With optB88-vdW, we obtain for CdHg₂S₃(100) surface in I-4m2 (slab thickness = 4.1 Å) an electron affinity of 4.2 eV.

Calculations on ordered Cd₀.₅Zn₀.₅S(110) surface in Pmn2₁ (slab thickness = 10.2 Å) with N12-SX yield an electron affinity of 3.5 eV.

Calculations on the (001) surface of LaVO4 in I41/a (14.8 Å film) with r2SCAN+SOC yield an electron affinity of 3.7 eV.

Calculations on Pb substituting for Al in a sheet of AlCl3 (1 in 8) with HISS yield an electron affinity of 6.5 eV.

Calculations on ordered AlP₀.₅Sb₀.₅(11-20) surface in R3m (slab thickness = 4.1 Å) with LDA yield an electron affinity of 4.0 eV.

Calculations on the (001) surface of Cd2CuP2O8 in P-1 (13.0 Å film) with PBEsol yield an electron affinity of 5.5 eV.

With r²SCAN, we obtain for Nb₂O₆Sc(001) surface in P2₁/c (slab thickness = 11.3 Å) an electron affinity of 4.2 eV.

Calculations on the (110) surface of SrHN in I4mm (15.9 Å film) with r²SCAN yield an electron affinity of 1.0 eV.

Calculations on the (111) surface of vacancy-ordered double perovskite Cs2SnBr6 in Fm-3m (6.2 Å film) with LDA yield an electron affinity of 4.9 eV.

Calculations on GeNaSb(10-10) surface in P6₃mc (slab thickness = 3.5 Å) with MS-PBEl yield an electron affinity of 3.9 eV.

With SG4, we obtain for the (100) surface of Hg3STe2 in Cmc21 (6.7 Å film) an electron affinity of 4.1 eV.

With r2SCAN+D4, we obtain for a 2D sheet of uranyl metaborate in C2/c (1L) an electron affinity of 5.4 eV.